CoSi [P213], interstitial I, I takes a site of Si and pushes that atom out, under 1 bar each of HI and H2, if no compound forms
functional: PBEsol on rescaled r2SCAN geometries
remark: not checked against measurements; the small cell strains the interstitial, raising its energy
log10 of the solubility in I atoms per host atom (100 °C): -157.3
log10 of the solubility in I atoms per host atom (400 °C): -89.6
log10 of the solubility in I atoms per host atom (800 °C): -58.2

Al$_3$Ni$_2$ [No. 164], I$_{i}$, I takes a site of Al and pushes that atom out, under 1 bar of I2, if no compound forms
functional: PBEsol on rescaled r2SCAN geometries
remark: not checked against measurements; the lowest interstitial has a host atom off its site, which may take a high barrier to reach; in the undisturbed crystal it would dissolve less, bind to vacancies much more strongly and perhaps move faster
log10 of the solubility in I atoms per host atom (100 °C): -55.3
log10 of the solubility in I atoms per host atom (400 °C): -32.6
log10 of the solubility in I atoms per host atom (800 °C): -21.9

Pt [No. 225], bound vacancy–iodine pair, vacancies in equilibrium, under 1 bar of I2, if no compound forms
functional: DFT-r2SCAN
remark: not checked against measurements; run without spin, though r2SCAN would give the crystal moments
log10 of the solubility in I atoms per host atom (100 °C): -38.9
log10 of the solubility in I atoms per host atom (400 °C): -23.3
log10 of the solubility in I atoms per host atom (800 °C): -15.9

W [No. 223], I$_{i}$, under 1 bar of I2, if no compound forms
functional: r2SCAN+rVV10 on rescaled r2SCAN geometries
remark: not checked against measurements; the small cell strains the interstitial, raising its energy
log10 of the solubility in I atoms per host atom (100 °C): -166.6
log10 of the solubility in I atoms per host atom (400 °C): -94.5
log10 of the solubility in I atoms per host atom (800 °C): -61.0